Computed values

Formula	Space group	System	Theory	Remark	Result
Ta3N5	Cmcm, no. 63	Ge dopant on a Ta site, Wyckoff site 8f, x = 0, y = 0.13, z = 0.56	DFT-HSE06	-	(+3/+2) level relative to the valence band maximum 0.89 eV; (+3/+2) level's depth below the conduction band minimum 1.35 eV
CaNb2O6	C2/m, no. 12	(001) face, top layer a half layer of Ca, then O, from the bulk band edges	DFT-HSE06	-	E_vac − E_VBM 6.35 eV
Na2Ge3P3	C2/m, no. 12	O dopant on a P site, most favourable growth environment for this defect, position 4i, (x, y, z) = (0.25, 0, 0.8)	r²SCAN with HSE06 band edges	-	formation energy with the Fermi level at midgap 2.49 eV
Y3TaO7	C2221, no. 20	(011) face, top layer 2 O, then O, from the bulk band edges	DFT-r2SCAN	-	CBM depth below vacuum 2.45 eV
α-quartz GeO2	-	interstitial Cu diffusion, 1+ charge state	RPA+ on r²SCAN's orbitals	this method missed its lab check	E_m along [0 0 1] 0.20 eV
O3-NaRhO2	R-3m	interstitial O	r²SCAN with HSE06 band edges	further charges may be stable	number of unpaired electrons in the 0 charge state 0.00; number of unpaired electrons in the -1 charge state 1
thortveitite-type Sc2Ge2O7	-	Cl dopant on an O site, 2c site (0, 0, 0.5), most favorable growth conditions for this defect	r²SCAN with HSE06 band edges	further charges may be stable; The perfect crystal gains by a distortion that a defect or a carrier set off in another calculation, so it is probably unstable at 0 K, and these numbers are for the undistorted form	formation energy with the Fermi level at midgap 0.86 eV
LiCaSb	Pnma, no. 62	(001) face, top layer Li, then Sb, from the bulk band edges	DFT-HSE06	-	CBM depth below vacuum 1.63 eV